Simulation summary

KGaAs₄ (#62) / r2SCAN meta-GGA / bulk modulus 34 GPa
La₂GaAl₃ (#69) / r2SCAN meta-GGA / bulk modulus 66 GPa
Ba₄SiTe₂ (#122) / r2SCAN meta-GGA / bulk modulus 27 GPa
MgZrRh2 (P63/mmc) / r2SCAN meta-GGA / bulk modulus 145 GPa
ZnWN₂ (#160) / r2SCAN meta-GGA / bulk modulus 273 GPa
MgHfZr4N6 (R-3m) / r2SCAN meta-GGA / bulk modulus 233 GPa
Y3IrIn5 (P-62m) / r2SCAN meta-GGA / bulk modulus 78 GPa
Hf₁₀RuSb₅ (#97) / r2SCAN meta-GGA / bulk modulus 133 GPa
pentatungsten trisilicide (#129) / DFT-LDA / bulk modulus 283 GPa
Ti₆Ni₁₇Si₇ (#107) / r2SCAN meta-GGA / bulk modulus 216 GPa
Ba₃HfO₅ (#140) / r2SCAN meta-GGA / bulk modulus 67 GPa
HgAl₂SiO₆ (#14) / r2SCAN meta-GGA / bulk modulus 144 GPa
Pt₃In₅ (#166) / r2SCAN meta-GGA / bulk modulus 118 GPa
Sr₁₀GaGe₅ (#97) / r2SCAN meta-GGA / bulk modulus 31 GPa
CsBeVO₄ (#216) / r2SCAN meta-GGA / bulk modulus 96 GPa
Pt₂PbSn (#187) / DFT (PBEsol) / bulk modulus 131 GPa